DFT results

compound, symmetry, case, functional, remark, result
CaPt2B2C, I4/mmm, "neutral C-on-B antisite, 30-atom cell, from the pure elements", optB88-vdW, doubtful: it includes the strain energy of another functional's geometry, formation energy 2.0 eV
(010) Ca2InZn3 surface, #8, 6.8 Å slab, HSEsol, doubtful: it includes the strain energy of another functional's geometry, surface energy 1.0 J/m2
AsSc3Te3, #11, "Se(As), substitution level 1/4", r2SCAN, -, density of states within about 0.4 eV of the Fermi level 0.203 states/eV per atom
Cu7Al6, R-3m, -, SOGGA, doubtful: it includes the strain energy of another functional's geometry, formation energy -0.2 eV/atom
CrMo2W, #216, -, r2SCAN, "doubtful: the moment doesn't fit the electron count, so bands are partly filled on this k-mesh", largest spin moment on one atom 0.844 μB
BaPdAg, P-6m2, -, HSE06, -, density of states within about 0.4 eV of the Fermi level 0.303 states/eV per atom
FeCoNiAl, F-43m, "Ir substituting for Co, 1 in 8", HSE06, -, density of states within about 0.4 eV of the Fermi level 0.245 states/eV per atom; spin polarisation near the Fermi level -24.58 %; net spin moment of the cell 45.13 μB; largest spin moment on one atom 3.453 μB
(110) Ba2MgSr8 surface, #12, 12.1 Å slab, r2SCAN, -, surface energy 0.4 J/m2
InCuGa2O4, P-1, "S substituting for O (site 2 of 4), 1 in 16", HSE06, -, density of states within about 0.4 eV of the Fermi level 0.034 states/eV per atom
Cu4Al3GaTe8, C2, -, r2SCAN, -, density 5.403 g/cm³; mean distance to the nearest neighbour 2.593 Å; lattice constant a 8.544 Å; lattice constant b 12.00 Å; lattice constant c 8.548 Å; β of the conventional cell 90.00 °
Se4TaW, #187, "W(Se)× (next to 3 W), 24-atom supercell", rev-vdW-DF2, -, density of states within about 0.4 eV of the Fermi level 0.516 states/eV per atom
(001) Ca2LaO6Sb surface, #14, 8.2 Å slab, r2SCAN+D4, "doubtful: the cells may differ in a second way, such as a distortion that only some of them made, so their differences needn't come from the stated change", calculated band gap 3.7 eV